Ti5Cr3N8 (P4mm) by PBEsol => bulk modulus B0 283 GPa
TaMoAs4 (P2/m) by MACE-MPA-0 (machine-learned potential) => bulk modulus B0 150 GPa
Au2Cu3InSn6 (P-3m1) by PBEsol => bulk modulus B0 81 GPa
wurtzite InAs (P6_3mc) by PBEsol => bulk modulus B0 55 GPa; vs measured: InAs (zincblende, F-43m): bulk modulus = 60 GPa
CsRbAu2S4 (P4/m) by LDA => bulk modulus B0 34 GPa
HAlTeO5 (C2/c) by r2SCAN => bulk modulus B0 71 GPa
Ir4InSe8 (F-43m) by PBEsol => bulk modulus B0 68 GPa
MgSn3O4 (C2/m) by rVV10 => bulk modulus B0 34 GPa
AgCu3 (P4/nmm) by EAM (force field) => bulk modulus B0 140 GPa
V2CrCo (P4/mmm) by PBEsol => bulk modulus B0 234 GPa
SnP2 (Pa-3) by MACE-MPA-0 (machine-learned potential) => bulk modulus B0 57 GPa
Hf6CO2 (P-31m) by r2SCAN => bulk modulus B0 180 GPa
YZr5N6 (C2/m) by PET-OMat-S (machine-learned potential) => bulk modulus B0 222 GPa
Ca6Cu6AsP3Sb2 (P-6) by PET-OMAD-S (machine-learned potential) => bulk modulus B0 74 GPa
Cr16CoNi (C2/m) by MEAM (force field) => bulk modulus B0 190 GPa
BaCo6As4 (I4/mmm) by PBEsol => bulk modulus B0 123 GPa
ScTe2 (Immm) by PET-OMAD-S (machine-learned potential) => bulk modulus B0 54 GPa
SrRuPb2O6 (P2_1/c) by SevenNet-l3i5 (machine-learned potential) => bulk modulus B0 74 GPa
Ti2NbRu3 (P4/mmm) by SevenNet-l3i5 (machine-learned potential) => bulk modulus B0 240 GPa
MgInSiN3 (Cc) by PBEsol => bulk modulus B0 162 GPa
Cs2Na2SeTe (P4mm) by PBEsol => bulk modulus B0 18 GPa
MnCoPt2Pd2Ni10 (I4/mmm) by MACE-MPA-0 (machine-learned potential) => bulk modulus B0 199 GPa
Cu2AlGaSe2Te2 (C2) by PBEsol => bulk modulus B0 64 GPa
La6SbAs5 (C2/m) by PET-OMAD-S (machine-learned potential) => bulk modulus B0 62 GPa